tetragonal Tl<sub>3</sub>BiCl<sub>6</sub> in P4<sub>2</sub>/m was studied in r2SCAN+rVV10 (on a learned potential's structures, which DFT didn't relax again where its forces were small, with any size correction from that potential's own relaxations), where its diffusion barrier of chlorine vacancies along the easiest route equals 0.195 eV.